Task: estimate the r²SCAN+rVV10 result for the reaction GeCl4(g) → GeCl3* + Cl* (dissociative adsorption) at two top atoms that surface each other across a trough (bare Si and bare Si) on otherwise hydrogen-terminated Si(110) surface (surface cell area 1.25 nm²).
Answer: formed Ge-Si bond length in the final state (FS) 2.45 Å and formed Cl-Si bond length in the final state (FS) 2.08 Å